First-principles data

| crystal | symmetry | method | remark | formation energy [eV per atom] |
|---|---|---|---|---|
| Ti2Fe7 | Fmmm | LDA | doubtful: it includes the strain energy of another functional's geometry | -0.20 |
| SnVZrSe6 | P3m1 | rev-vdW-DF2 | - | -0.75 |
| Zr2HfCu2S8 | C2/m | PET-OMat-S (machine-learned potential) | - | -1.05 |
| BiAgNa2S4 | I-4 | vdW-DF3-opt2 | doubtful: it includes the strain energy of another functional's geometry | -0.49 |
| AlRuC | P21/m | r²SCAN | - | 0.32 |
| Cu4Cd3GeBi4 | P-43m | HSE06 | doubtful: it includes the strain energy of another functional's geometry | 0.06 |
| Ir2Ti3Hf3 | R32 | HSE06 | - | -0.51 |
| MnMg4STe4 | I-4 | PET-OMat-S (machine-learned potential) | - | -0.83 |